Calculated properties

When KCu₃Te₂ in C2/m is calculated with HSE, the calculated band gap is 1.1 eV. When ordered W₀.₅Mo₀.₅AsSe in Amm2 is calculated with r2SCAN, of the electrons alone, at long wavelengths, the refractive index is 4.358 and the birefringence is 0.674. When CsNa₂Ag₃P₂ in R3̄m is calculated with r2SCAN with spin-orbit coupling, the spin splitting at the valence edge in r2SCAN is 0.000 meV, the Rashba coefficient of the valence edge in r2SCAN is 0.00 eV Å, the spin splitting at the conduction edge in r2SCAN is 0.000 meV, the Rashba coefficient of the conduction edge in r2SCAN is 0.00 eV Å and the valley splitting of the valence edge in r2SCAN is 0.000 meV. We ran r²SCAN on NaLi₂PdAu₂ in P4/mmm and found that its phonon-limited resistivity at 300 K along the best direction is 4.40 μΩ cm, its ratio of the highest to the lowest resistivity by direction is 2.71, its phonon-limited resistivity at 77 K by Ziman's formula in r2SCAN is 1.17 μΩ cm, its rise of the phonon-limited resistivity with temperature at 300 K in r2SCAN is 0.353 % per K, its Drude lifetime of the electrons at 300 K in r2SCAN is 18.4 fs and its plasma energy in r2SCAN is 6.91 eV. When GaSeBr in Pca21 is calculated with r²SCAN, the electron effective mass is 0.37 m_e. When Ti₂Ir₂ZnSn₂ in R3m is calculated with r²SCAN, the formation energy is -0.6 eV/atom. When ordered Rb₀.₅Li₀.₅Cl in Cmcm is calculated with r²SCAN, the formation energy is -2.2 eV/atom. When KNa(N3)2 in I422 is calculated with r²SCAN, the electronic permittivity is 2.57, the lowest optical vibration is 26 cm⁻¹ and the highest vibration at Γ, with the longitudinal shift is 2177 cm⁻¹. We ran r²SCAN on Cu₄TiS₄ in P4̄3m and found that its volume is 17 Å³/atom. We ran r2SCAN+rVV10 on YBCl in Cmcm and found that its ratio of the second-greatest to the greatest of the three principal plasma energies is 0.48. We ran HSE on BaCaCdBiAs in Cmc2₁ and found that its volume is 32 Å³/atom. When half-Heusler HfIrAs in F4̄3m is calculated with r2SCAN with spin-orbit coupling, the inversion energy by r2SCAN (negative if inverted) is -0.29 eV. We ran r2SCAN+rVV10 with independent particles and r2SCAN+rVV10's gap on SnAsI in P3m1 and found that its electronic permittivity by independent particles is 9.23 and its spread of the onset of absorption between polarisations is 0.85 eV. We ran HSE on cubic perovskite barium metasilicate in Pm3̄m and found that its calculated least direct gap is 3.26 eV. When TiTaH₃ in R3m is calculated with r²SCAN, the magnetic moment is 0.0 μB/atom. When Th₄Si₃ in I4̄3d is calculated with PBEsol, at 300 K with vibrations, the volume at 300 K with vibrations by PBEsol is 25.40 Å³ per atom.